| formula | space group | system | theory | remark | QTAIM atomic charge of N in the ground state [e] | Δq_Bader(N) relative to the pristine bulk [e] |
|---|---|---|---|---|---|---|
| β-Si3N4 | P6_3/m, hexagonal | titanium–vacancy defect pair (Ti_Si–V_N), charge +1, on the N site with 3 Si at 1.73 Å, atom: N with 2 Si at 1.72 to 1.73 Å and 1 Ti at 1.87 Å, 1.9 Å from the defect | r²SCAN | the vacancy's electrons may be shared out unevenly | -2.00 | 0.31 |